DFT results

Calculations on a bilayer of α-In2Se3-type In2Te3 (fourfold side down) in AbBcA CaAbC stacking (stacking notation starts at the bottom, capitals mark anions) with DFT (LDA) (remark: not checked against measurements; rough, as the gap is nearly or fully closed; a layer's own planes slip at some shifts, so it may keep its form only by symmetry) yield a VBM relative to the vacuum level above of -5.624 eV and a conduction band minimum relative to the top vacuum level of -5.599 eV. Calculations on ZrSSe/SnS2 heterobilayer (top/bottom) in AbC/AcB stacking, upper layer S-Zr-Se bottom to top (stacking sequence read from the bottom up, capital letters denote anions, lattice-matched by strain) with HSE06 on r2SCAN+rVV10 geometries (remark: not checked against measurements) yield a VBM at Γ relative to the vacuum level above of -6.375 eV, a layer 1 contribution to the VBM (layers counted from the bottom) of 0.00 %, a layer 2 contribution to the VBM (layers counted from the bottom) of 100 %, an E_CBM(M) − E_vac (top side) of -5.178 eV, a layer 1 contribution to the CBM (layers counted from the bottom) of 38 % and a layer 2 contribution to the CBM (layers counted from the bottom) of 62 %.